{"compound": "Ta3Ge2Si4", "space_group": "C2", "system": "-1% uniaxial strain along [100]", "method": "PET-OMat-S (machine-learned potential)", "strain energy per atom [meV/atom]": 1.288, "σ (uniaxial, tension positive) [GPa]": -2.829}
{"compound": "CoPt3Ni2", "space_group": "C2/m", "system": "-1.5% biaxial strain in the (001) plane", "method": "EAM (force field)", "strain energy per atom [meV/atom]": 4.135, "average in-plane stress (tensile positive) [GPa]": -3.514}
{"compound": "Na2TiMoO6", "space_group": "R3", "system": "+3% biaxial strain in the (0001) plane", "method": "GGA-PBEsol", "strain energy per atom [meV/atom]": 14.24, "average in-plane stress (tensile positive) [GPa]": 6.577}
{"compound": "TiMo", "space_group": "Cmmm", "system": "+1.2% shear strain between [100] and [010]", "method": "EAM (force field)", "remark": "doubtful: it relaxed to a cell whose proportions differ from the given one's by over 8%", "strain energy per atom [meV/atom]": 0.692, "shear stress [GPa]": 1.119}
{"compound": "RuCuAl4", "space_group": "P4/mmm", "system": "-0.75% biaxial strain in the (110) plane", "method": "PET-OMAD-S (machine-learned potential)", "strain energy per atom [meV/atom]": 0.948, "average in-plane stress (tensile positive) [GPa]": -1.333}
{"compound": "ordered RuGe0.25Si0.75", "space_group": "R3", "system": "+1% biaxial strain in the (0001) plane", "method": "GGA-PBEsol", "strain energy per atom [meV/atom]": 3.555, "average in-plane stress (tensile positive) [GPa]": 4.245}
{"compound": "Ti3W3Ir2", "space_group": "Pmm2", "system": "-1.2% biaxial strain in the (001) plane", "method": "MACE-MPA-0 (machine-learned potential)", "strain energy per atom [meV/atom]": 6.804, "average in-plane stress (tensile positive) [GPa]": -6.129}
{"compound": "SnSSe", "space_group": "P3m1", "system": "+1.2% biaxial strain in the (0001) plane", "method": "CHGNet 0.3.0+D3(BJ) (machine-learned potential)", "strain energy per atom [meV/atom]": 1.245, "average in-plane stress (tensile positive) [GPa]": 0.644}
{"compound": "zinc sulfide (ZnS)", "space_group": "P3m1", "system": "-3.6% biaxial strain in the (0001) plane", "method": "GGA-PBE", "strain energy per atom [meV/atom]": 26.12, "average in-plane stress (tensile positive) [GPa]": -5.823}
{"compound": "ordered Cs0.5K0.5YCdN2", "space_group": "I-42m", "system": "+1.6% biaxial strain in the (001) plane, other dimensions held", "method": "GGA-PBEsol", "strain energy per atom [meV/atom]": 5.332, "average in-plane stress (tensile positive) [GPa]": 2.314}
{"compound": "YSc2In2N5", "space_group": "R3m", "system": "+1% biaxial strain in the (0001) plane", "method": "PET-MAD-S 1.6 (machine-learned potential)", "strain energy per atom [meV/atom]": 3.146, "average in-plane stress (tensile positive) [GPa]": 3.992}
{"compound": "SnSi5", "space_group": "P3m1", "system": "+1.2% shear strain between [0001] and [11-20]", "method": "GFN1-xTB (tight binding)", "strain energy per atom [meV/atom]": 0.321, "shear stress [GPa]": 0.367}
{"compound": "CSi2", "space_group": "P-3m1", "system": "+1.5% uniaxial strain along [11-20]", "method": "Tersoff (force field)", "strain energy per atom [meV/atom]": 2.642, "σ (uniaxial, tension positive) [GPa]": 4.400}
{"compound": "ordered In0.5GaAl0.5O3", "space_group": "R3", "system": "-1.2% biaxial strain in the (0001) plane", "method": "SevenNet-0 (machine-learned potential)", "strain energy per atom [meV/atom]": 3.724, "average in-plane stress (tensile positive) [GPa]": -4.801}
{"compound": "aluminum nitride (AlN)", "system": "-1% biaxial strain in the (0001) plane", "method": "MEAM (force field)", "strain energy per atom [meV/atom]": 2.398, "average in-plane stress (tensile positive) [GPa]": -3.745}
{"compound": "MgZn5O6", "space_group": "P3m1", "system": "-1.5% uniaxial strain along [1-100]", "method": "PET-OMat-S+D3(BJ) (machine-learned potential)", "strain energy per atom [meV/atom]": 1.035, "σ (uniaxial, tension positive) [GPa]": -1.813}
{"compound": "HfNi12Ga3", "space_group": "P4/mmm", "system": "-1% biaxial strain in the (001) plane", "method": "PET-OMat-S (machine-learned potential)", "strain energy per atom [meV/atom]": 1.557, "average in-plane stress (tensile positive) [GPa]": -2.178}
{"compound": "ordered Ga0.6Al0.4Sb", "space_group": "R3m", "system": "-1.5% uniaxial strain along [1-100]", "method": "GGA-PBEsol", "strain energy per atom [meV/atom]": 1.746, "σ (uniaxial, tension positive) [GPa]": -1.225}
{"compound": "Zn6S5Se", "space_group": "P-4m2", "system": "+3% uniaxial strain along [110]", "method": "GGA-PBEsol", "strain energy per atom [meV/atom]": 3.239, "σ (uniaxial, tension positive) [GPa]": 1.818}
{"compound": "ordered Hg0.5Zn0.5S", "space_group": "Cm", "system": "+0.75% biaxial strain in the (010) plane", "method": "PBEsol+D3(BJ)", "strain energy per atom [meV/atom]": 0.682, "average in-plane stress (tensile positive) [GPa]": 0.691}
{"compound": "ordered Mg0.5Zn0.5S0.5Se0.5", "space_group": "P3m1", "system": "+3% biaxial strain in the (0001) plane", "method": "PBEsol+U", "strain energy per atom [meV/atom]": 10.99, "average in-plane stress (tensile positive) [GPa]": 2.784}
{"compound": "Fe7CoNi6", "space_group": "P4/mmm", "system": "+2.4% uniaxial strain along [001], other dimensions held", "method": "MEAM (force field)", "strain energy per atom [meV/atom]": 5.993, "σ (uniaxial, tension positive) [GPa]": 6.833}
{"compound": "ordered Cd0.5Hg0.5S0.25Te0.75", "space_group": "Pm", "system": "-2.4% biaxial strain in the (100) plane", "method": "PET-OMAD-S+D3(BJ) (machine-learned potential)", "strain energy per atom [meV/atom]": 3.912, "average in-plane stress (tensile positive) [GPa]": -0.860}
{"compound": "rubidium molybdate (Rb2MoO4)", "space_group": "C2/m", "system": "+3% uniaxial strain along [100], other dimensions held", "method": "MACE-MPA-0 (machine-learned potential)", "strain energy per atom [meV/atom]": 1.929, "σ (uniaxial, tension positive) [GPa]": 0.863}